Compound & Symmetry & Method & ε(0) \\
\hline
LaCN2F & P21/m & DFT-r2SCAN & 13.3 \\
Ag3SeO4F & P-43m & DFT-r2SCAN & 9.2 \\
SmMg2H7 & P41212 & DFT-r2SCAN & 20.9 \\
BiMg3Sb & P-1 & r2SCAN and r2SCAN+rVV10 & 14.0 \\